First-principles data

## hydroxylated monoclinic HfO2(-111), with 2.3 terminal OH, 2.3 bridging OH and 2.3 H2O per nm², recoil ejection of H from the surface, kick along the outward normal to the H atom, which has 1 H-O bond to the surface and is outermost, 1.31 nm² cell at 0 K, one trajectory after a recoil of 5.961 eV
r2SCAN molecular dynamics results
m(H) within the atomic spheres at t = 1.68 fs: 0.00 μ_B
m(H) within the atomic spheres at t = 3.88 fs: 0.00 μ_B
m(H) within the atomic spheres at t = 7.79 fs: 0.32 μ_B
m(H) within the atomic spheres at t = 14.72 fs: 0.38 μ_B
m(H) within the atomic spheres at t = 22.02 fs: 0.38 μ_B
m(H) within the atomic spheres at t = 29.37 fs: 0.38 μ_B

## AlN(0001), with NH2 on three in four of the top Al atoms and NH3 on the rest, recoil ejection of H from the surface, kick along the outward normal to the H atom, which has 1 H-N bond to the surface and is outermost, 1.00 nm² cell at 0 K, one trajectory after a recoil of 5.737 eV
r2SCAN molecular dynamics results
m(H) within the atomic spheres at t = 1.71 fs: 0.00 μ_B
m(H) within the atomic spheres at t = 3.93 fs: 0.00 μ_B
m(H) within the atomic spheres at t = 7.95 fs: 0.31 μ_B
m(H) within the atomic spheres at t = 14.23 fs: 0.36 μ_B
m(H) within the atomic spheres at t = 21.11 fs: 0.38 μ_B
m(H) within the atomic spheres at t = 28.25 fs: 0.38 μ_B